First-principles data

Compound	Symmetry	System	Functional	Remark	Result
Mo(110) whose terrace holds 8.0 F atoms per nm²	-	etch step *MoF5 + *F → MoF6(g) (the Mo is an adatom, and takes F from the terrace), 1.12 nm² cell	RPBE//r²SCAN+rVV10	not checked against measurements; the product is barely a minimum	reaction energy (to the adsorbed products, before desorption) 1.38 eV; desorption energy of the gaseous product 0.78 eV
magnesium-doped AlAs (F-43m) with a dopant concentration of 6.8×10²⁰ atoms/cm³ (3.12% of the aluminum replaced)	-	periodic array of neutral dopants, at the undoped r2SCAN lattice, no spin-orbit coupling	HSE06 on r²SCAN geometries	this method missed its lab check	computed change in the band gap (undoped host with as many holes in jellium) 0.004 eV; optical effective mass (undoped host with as many holes in jellium) 0.529 m_e; unscreened plasma energy (undoped host with as many holes in jellium) 1.33 eV
NbAl3	I4/mmm	Ge migration by the vacancy mechanism, on Al's site, paired with a vacancy of Al	optB86b-vdW on r²SCAN geometries	the same calculation in r2SCAN missed its lab check	activation energy of diffusion at a fixed vacancy concentration 0.65 eV
SiH3Cl* dissociation to SiH2Cl* + H* over I-precovered (5.9 nm⁻²), Si-terminated C54-TiSi2(111)	-	1.36 nm² cell	harmonic transition-state theory on rev-vdW-DF2	this method missed its lab check on clean surfaces' barriers; the surface itself rearranges; the layer has a lower arrangement that the search missed; the saddle has no imaginary mode on a rigid slab; the layer rearranges into a higher form than its reference, and a lower one may exist	log10 of the backward rate constant in s⁻¹ (300 °C, per site at unit coverages) 7.5
cubic lanthanum sesquioxide	Ia-3	interstitial ruthenium atom	r²SCAN with HSE06 band edges	a lower state may be missing; less sure for a partly filled d or f shell; r2SCAN misplaces the host's 4f levels; an unsure finite-size correction; the host's gap may be too narrow	transition level above valence band (+5/+4) 0.89 eV; transition level below conduction band (+5/+4) 4.03 eV; transition level above valence band (+4/+3) 1.16 eV; transition level below conduction band (+4/+3) 3.76 eV
gas-phase dissociative electron attachment e⁻ + TeH(NHtBu) → Te(NHtBu) + H⁻	-	-	CCSD(T)//ωB97X-D3(BJ)	not checked against measurements	thermochemical threshold energy at 0 K 1.84 eV
aqueous cleavage of the Si-H bond of SiH2(NH2)-H (a cluster model of hydrogen-rich nitride or polysilazane) by F⁻	-	3 further explicit waters, etchant at 1 mol/L, associative path	DLPNO-CCSD(T)/CBS//B3LYP-D4 plus ωB97M-V/SMD solvation	this method missed its lab check	Gibbs energy barrier at 25 °C (largest rise from the reactants or any minimum reached first) 74.9 kJ/mol; log10 of the Eyring rate per bond in s⁻¹ (25 °C, 1 mol/L of etchant) -0.3
amorphous In-Ga-Zn oxide (In:Ga:Zn = 1:3:2)	-	Ga atom (bonded to 4 O; 2.84 Å from the defect) at an O vacancy holding one H (charge +1; as H on metal; the missing O was bonded to 2 Ga and 1 Zn; nearest metals Ga at 1.8 Å, Zn at 2.0 Å, Ga at 2.8 Å, Zn at 3.3 Å and Ga at 3.5 Å)	r²SCAN	not checked against measurements; a learned potential made the glass; includes a lasting rearrangement of the glass; without the cell's charged background, about 0.2 eV higher per unit of positive charge; with the core hole its sign may differ	initial-state Ga 1s binding-energy shift (relative to its element's mean in the defect-free film) 0.05 eV; initial-state Ga 1s binding-energy shift (relative to the same atom without the defect) 0.11 eV
bare Si0.5Ge0.5(100) slab with surface dimers buckled in a p(2 × 2) pattern	-	Cl atom (in Cl3Si; bonded to Si; one of 3 alike) of reacted SiCl4 (split into Cl3Si (on Ge) and Cl (on Si)), coverage 0.82 per nm²	r²SCAN ΔSCF on r²SCAN+rVV10 geometries	not checked against measurements; one random arrangement of the alloy; other products may be lower	core-level Cl 2p3/2 binding-energy shift (relative to Cl bonded to Si in gaseous SiCl4) -1.98 eV; initial-state part of the Cl 2p3/2 shift (relative to Cl bonded to Si in gaseous SiCl4) -0.19 eV; final-state (screening) part of the Cl 2p3/2 shift (relative to Cl bonded to Si in gaseous SiCl4) -1.79 eV
interstitial Sb in amorphous Zr41Si11N48	-	relaxed from the largest voids, mean over sites	RPBE on r²SCAN geometries	the same calculation in r2SCAN missed its lab check; a learned potential made the glass; single hops understate the barrier to diffusion	barrier of the easiest single hop 1.19 eV; solution energy at the easiest hop's saddle (against bulk Sb) 2.19 eV
Ru(0001) (clean)	-	band of the rock of CH3 bonded to N (the lower in wavenumber of 2 such; one mode per cell) at the reacting site after the step NMe2* → MeN=CH2* + H* (earlier: NMe2 is adsorbed alone), 1.0 nm² cell	rev-vdW-DF2	such values missed their lab check in r2SCAN+rVV10; the product may have lower forms	harmonic wavenumber 1054 cm-1
monoclinic HfO2	P21/c	S on O's site next to W on Hf's site, charge -1, spin 3/2, on the O site with 3 Hf at a mean 2.08 Å, about C1 symmetry, nucleus: Hf with 7 O at 1.99 to 2.28 Å, 3.84 Å from the atom with the most spin	HSE06	hardly checked against measurements for such a metal; the isotropic part lacks core polarization	isotropic ¹⁷⁷Hf hyperfine coupling a 5.18 MHz; axial ¹⁷⁷Hf hyperfine coupling b (A∥ = a + 2b) -0.36 MHz
B1 magnesium monoxide	-	gallium–vacancy defect pair (Ga_Mg–V_Mg), charge +2, spin 3/2, about C2v symmetry, nucleus: O with 5 Mg at 2.09 to 2.20 Å, 2.97 Å from the atom with the most spin, mean of 2 alike	r²SCAN on HSE06 geometries	-	quadrupole coupling eQVzz/h of ¹⁷O -7.46 MHz; net spin on the atom (in its Voronoi cell) 0.473 electrons
titanium	P63/mmc	P at a vacancy trap site, P next to 12 Ti, including the vacancy's formation, P taken from P2 gas	r²SCAN	not checked against measurements	solution energy (without zero-point energy) -2.77 eV; solution energy (with zero-point energy) -2.75 eV
a-SiO2 with 4.1 surface OH sites per nm²	-	band of the skeletal bend at N bonded to two C and Hf (mixed with the skeletal bend at Hf bonded to two N and two O; one mode per cell) at the reacting site before the step O-H* + (O)2Hf(NEtMe)2* → (O)3Hf(NEtMe)* + HNEtMe (earlier: Hf(NEtMe)4 binds at O-H and loses NEtMe as HNEtMe, then the grafted group loses NEtMe as HNEtMe to another O-H), 1.5 nm² cell	PBEsol	not checked against measurements; one small patch, and a learned potential made the glass; rough, from few k-points	infrared intensity (per cell, summed over both in-plane directions) 3.9 km/mol
Si(110):H (1 H per top Si)	-	etch step (*Si)(*SiH)2SiI + I2(g) → (*SiH)2SiI2 + *SiI (I2 breaking the Si-Si back bond), 1.25 nm² cell	HSE06-D3(BJ)//r²SCAN+rVV10	its k-points omit Γ, so the gap may be too wide	computed gap of the thin slab with its surface states (before the step) 2.50 eV; highest occupied level of the slab (before the step, relative to vacuum) -5.74 eV; lowest unoccupied level of the slab (before the step, relative to vacuum) -3.24 eV
cubic yttrium sesquioxide	Ia-3	nitrogen substitutional on oxygen, net spin 2 μB at charge +3 and 1 μB at charge +2	HISS	it has rearranged away from the named sites; one charge is never the lowest (negative U); such values missed their lab check	relaxation energy (charge +3, from the geometry of charge +2) 1.45 eV; Huang Rhys factor (charge +3, from the geometry of charge +2) 33; effective phonon energy (charge +3, along the +3/+2 configuration coordinate) 40 meV; relaxation energy (charge +2, from the geometry of charge +3) 1.43 eV; Huang Rhys factor (charge +2, from the geometry of charge +3) 34; effective phonon energy (charge +2, along the +3/+2 configuration coordinate) 38 meV
gas-phase HI activation by IrH(PF3)3 through oxidative addition to yield IrH2I(PF3)3	-	-	ωB97X-D3(BJ)	-	Hirshfeld charge on the Ir in the product -0.15 e
the reaction (Cp)* → cyclo[CCHCHCHCH]* + H* on Si-terminated PtSi(011) (axes b < a < c) precovered with 15.8 Si per nm²	-	1.58 nm² cell	RPBE//rev-vdW-DF2	the surface itself rearranges; the layer rearranges into a lower form than its reference; an adsorbed state may be short-lived; the search may have missed a lower arrangement of the layer	reverse activation barrier from the separately adsorbed products 1.49 eV
perovskite cell of 8 KTaO3 units with 6 of its tantalum atoms replaced by niobium	-	one quasi-random cell, stress-free, space group Cm, pseudocubic axes a ≤ b ≤ c, single domain at 0 K and fixed strain	LDA	the same calculation in r2SCAN+rVV10 missed its lab check; functionals disagree over twofold along one direction; the cell is polar, so this may be a frozen ferroelectric's response; one mode may be slightly unstable; the soft mode is very sensitive to the pseudopotentials	mean static permittivity 129; static permittivity along a 155; static permittivity along b 155; static permittivity along c 78.0
molybdenum monocarbide	P-6m2	Na impurity, rich limits set by the pure elements or spontaneous vacancies, ignoring other compounds	PBEsol on r²SCAN geometries	the same calculation in r2SCAN missed its lab check; this route is in doubt	equilibrium activation energy of diffusion by Mo vacancies, from its most stable site (Mo-rich) 8.68 eV; equilibrium activation energy of diffusion by Mo vacancies, from its most stable site (C-rich) 8.23 eV
non-crystalline Ga-Zn oxide of metal composition Ga:Zn = 1:2	-	Zn atom (bonded to 4 O at 1.93 to 2.07 Å), defect-free, quenched sample 6	LAK on r²SCAN geometries	such values missed their lab check; a learned potential made the glass	quadrupole coupling C_Q of ⁶⁷Zn 21.4 MHz
tetragonal (P42/nmc) Hf0.5Zr0.5O2 with Y on 3.12% of the cation sites and F on 1.56% of the anion sites	-	stress-free, one quasi-random Zr16Hf15YO63F cell	r²SCAN+rVV10	not checked against measurements	Hill bulk modulus 194 GPa; Hill shear modulus 72 GPa
wurtzite GaN	P63mc	Al on Ga's site next to Ca on Ga's site, charge +1, spin 1, about C1 symmetry, nucleus: Ga with 4 N at 1.91 to 1.98 Å, 4.07 Å from the atom with the most spin	DD-PBE0 on HSE06 geometries	the isotropic part lacks core polarization	isotropic ⁶⁹Ga hyperfine coupling a -41.6 MHz; axial ⁶⁹Ga hyperfine coupling b (A∥ = a + 2b) 0.90 MHz